compound & space group & method & result \\
\hline
monoclinic KCuPdS$_5$ & P2$_1$/m & r²SCAN & hole mass (at 2° from the normal to the ab plane) 0.90 m_e; hole mass (at 2° from a) 1.2 m_e; hole mass (along b) 3.6 m_e \\
rhombohedral NaSn$_2$(AsO$_4$)$_3$ & R$\bar{3}$c & r²SCAN & hole mass (in the ab plane) 1.8 m_e; hole mass (along c) 6.9 m_e \\
tetragonal BaLa$_2$Cr$_2$O$_7$ & I4/mmm & r²SCAN+U & hole mass (in the ab plane) 2.4 m_e; hole mass (along c) 20 m_e \\
C10H8Ag3ClN2O4S2 & C2/c & r²SCAN+rVV10 & hole mass (at 10° from the normal to the ab plane) 1.2 m_e; hole mass (at 10° from a) 2.2 m_e \\